vdW-DF-C09 gives ScTe2Sb3Se [R3m] (on the lattice of ScTe2Bi3Se) a density of states within about 0.2 eV of the Fermi level of 0.584 states/eV per atom.